clean m-HfO2(001), reacted Si2Cl6 (split into Cl4Si2 (on O) and 2 × Cl (on Hf)), coverage 0.95 per nm²; r²SCAN on r²SCAN+rVV10 geometries (remark: the surface is metastable, as it has a lower form; other products may be lower); shift of the vacuum level by the adsorbate (relative to the adsorbate-free surface): 0.88 eV
Be-substituted wurtzite Zn0.67Mg0.33O (4.17% cation-site substitution), stress-free, one quasi-random Zn30Mg16Be2O48 cell; r2SCAN (remark: not checked against measurements); longitudinal sound speed along c at open circuit: 6.96 km/s
alpha-Al2O3 (space group #167), point defect Li_{Al}, net spin 2 μB at charge +2 and 1 μB at charge +1; DD-r²SCAN + one-dimensional multiphonon theory with HSE06 coupling (remark: such values missed their lab check badly, and real capture can be far faster); direct multiphonon capture cross-section at 300 K (hole capture at charge +1): 5.1e-18 cm²
O-site N near the a-Al2O3/a-InGa3Zn2O8 interface, 6.3 Å into the amorphous InGa3Zn2O8 from interface 1, at a site bonded to 1 Ga + 2 In + 1 Zn; HSE06 (remark: one site in one model; includes a wider rearrangement of the stack; not converged with the cell's size; an unsure charge correction; its depth differs with its charge; this method missed its lab check); effective correlation energy U (charge +2): -0.93 eV
fluorinated bixbyite Y2O3(111) with a bridging fluorine density of 3.1 × 10¹⁴ cm⁻², surface Y atom (bonded to 5 O, and to 2 O of the adsorbate; 1.4 Å below the adsorbate-free surface's top heavy atom) beside reacted hexafluoroacetylacetone (enol) (split into C5HF6O2 (on Y) and H (on O)), coverage 0.52 per nm²; r²SCAN+rVV10 (remark: other products may be lower); shortest bond length Y-O: 2.19 Å; longest bond length Y-O: 2.48 Å; shortest bond length Y-O (to the adsorbate): 2.40 Å; longest bond length Y-O (to the adsorbate): 2.47 Å
InAs (F-43m) at a substitutional Sc doping level of 2.8×10²⁰ cm⁻³ (In-site dopant fraction x = 1.56%), periodic array of neutral dopants, at the undoped r2SCAN+rVV10 lattice, no spin-orbit coupling; LAK on r²SCAN geometries (remark: not checked against measurements); dopant scattering potential for electrons (rms matrix element times cell volume, between states 0.45 Å⁻¹ apart and 1.25 eV from the band edge): 130 eV Å³
reaction AlH2(Me-amd)* → AlH(Me-amd)* + H* on Al-terminated NiAl(100), Me-amd: N,N'-dimethylacetamidinate; rev-vdW-DF2 (remark: this method puts whole depositions too far uphill); reaction energy (each species adsorbed separately): 0.12 eV
CO adsorbed on Si-terminated tetragonal WSi2(112) precovered with 12.9 O per nm², 1.24 nm² cell; rev-vdW-DF2 (remark: this method missed its lab check on clean surfaces; the surface itself rearranges; may include a further rebuilding of the surface); adsorption energy (negative if bound): -1.09 eV; change in adsorption energy from the clean surface (positive if weaker): -0.24 eV
exit-channel complex of the gas-phase InHCl2 + AlH3 → InH2Cl + AlH2Cl ligand exchange, singlet; r²SCAN-D4//ωB97X-D3(BJ) (remark: not checked against measurements); enthalpy at 298 K relative to the separated reactants: -202.9 kJ/mol
hydroxylated wurtzite ZnO(10-10), with 3.0 terminal OH, 3.0 bridging OH and 3.0 H2O per nm², reaction O-H* + BCl3 → O-BCl2* + HCl (first ligand exchange), 1.34 nm² cell; HSE06-D3(BJ)//r²SCAN+rVV10 (remark: not checked against measurements); reaction energy (from the separated reactants to the separated products, at the best site found): -1.31 eV
Ti at the Σ13 (510)[001] symmetric tilt grain boundary in fcc Al, substituting for Al 3.3 Å from the boundary plane, one solute atom per 1.22 nm²; r2SCAN (remark: this method missed its lab check; may depend on the cell's size); segregation energy from a substitutional site in bulk Al (negative if bound): -0.01 eV
additional nickel atom in the amorphous Si2N2O matrix, charge +1, Fermi level at mid-gap, mean over cells' lowest sites; HSE06 on r²SCAN geometries (remark: not checked against measurements; a learned potential made the glass; the guest binds to a flaw of the glass in some cells); solution energy (against a free Ni atom): -2.17 eV